DFT results

When a neutral missing Mo atom in MoNbC2 [No. 25] (32-atom supercell) is calculated with DFT-PBEsol, the electronic density of states near the Fermi level (within about 0.4 eV) is 0.503 states/eV per atom. When SnTiSr2O6 [No. 87] is calculated with DFT-PBE (remark: doubtful: it includes the strain energy of another functional's geometry), the formation energy from the elements is -2.6 eV/atom. When HfRb2I3Cl3 [No. 42] is calculated with DFT-PBE (remark: doubtful: the cell and its end members may not have kept one structure), the ΔE_mix vs. Fm-3m Rb2HfCl6 and Fm-3m Rb2HfI6 is 8.809 meV per atom. When a nanosheet of WSSe [No. 160] (thickness 1 layer) is calculated with DFT-PBE (remark: doubtful), the E_vac − E_CBM is 3.2 eV. When a neutral missing Al atom in AlGaCu2O4 [No. 12] (32-atom supercell at +2.4% (10-10) epitaxial strain) is calculated with DFT (LDA), the net spin magnetic moment per cell is 2.996 Bohr magnetons and the max. atomic spin moment ms is 0.342 Bohr magnetons. We ran DFT-r2SCAN on the (010) surface of In2GaAsSb2 [Imm2] (20.2 Å film) (remark: doubtful: the gap is so narrow that the bands may be crossed or inverted) and found that its calculated VBM–CBM gap is 0.0 eV. When a Nb2Al(11-20) slab [No. 194] (film thickness 4.6 Å) is calculated with DFT-PBEsol, the surface energy is 2.1 J/m². When α-AlTi3C2 is calculated with DFT-PBEsol, the electronic density of states near the Fermi level (within about 0.4 eV) is 0.328 states/eV per atom. We ran DFT-r2SCAN on TiMoAl10 [R-3] and found that its electronic density of states near the Fermi level (within about 0.4 eV) is 0.368 states/eV per atom. When a ZnP2O6(0 0 1) slab [No. 15] (film thickness 7.1 Å) is calculated with PW91, the VBM depth below vacuum is 6.6 eV. When a neutral missing Te atom in CdTe [No. 156] (36-atom supercell) is calculated with DFT-PBEsol, the mean outward displacement of first-shell atoms from the defect site is -0.373 Å and the largest displacement of a host atom is 0.946 Å. When SrCa3Al6O13 [R3m] is calculated with DFT-PBEsol, the average electron effective mass is 0.46 m_e. We ran DFT-PBE on a CrCuF4(1 0 0) slab [No. 65] (film thickness 10.1 Å) and found that its calculated VBM–CBM gap is 0.0 eV. When a neutral missing Ti atom (next to 4 C and 2 N) in Ti2CN [No. 2] (32-atom supercell) is calculated with DFT-PBEsol, the electronic density of states near the Fermi level (within about 0.4 eV) is 0.238 states/eV per atom. When the (001) surface of AlSc2N3 [I4/mmm] (13.1 Å film) is calculated with DFT-r2SCAN, the VBM depth below vacuum is 3.1 eV. We ran DFT-PBEsol on a GaIn4PAs4(1 0 0) slab [No. 119] (film thickness 8.4 Å) and found that its E_vac − E_CBM is 4.1 eV.